formula, symmetry, system, method, density of states within about 0.2 eV of the Fermi level [states/eV per atom]
Al6Ni5Ru, Cmmm, "(010) surface, 18.4 Å slab", OFR2, 0.484